Simulation summary

With ωB97M-V/SMD//B3LYP-D4, we obtain for H3PO4-mediated Zr–O bond scission in the ZrO2 model cluster Zr(OH)F2-OZr(OH)3 in water (3 additional explicit waters, etchant concentration 1 mol/L, via initial coordination of the entering group to the metal) (remark: this method missed its lab check; includes the metal's uptake of water; the metal may hold too few waters; forms with a further bridge, which can be much lower, were left out) a free-energy change from the separated reactants to the third intermediate at 25 °C (scissile bond intact, incoming non-water group coordinated to the metal) of -145.2 kJ mol⁻¹, a relative Gibbs energy of TS4 (Zr-O bond breaking, 25 °C, separated reactants set to zero) of -100.5 kJ mol⁻¹ and a relative free energy of the product complex (PC) at 25 °C, with the sum of the isolated reactants set to zero of -114.1 kJ mol⁻¹.